Computed values

Task: estimate the DFT-r2SCAN result for a dilute Cu dopant in Ti7C6 [R-3m].
Answer: misfit volume of Cu -3.0 Å³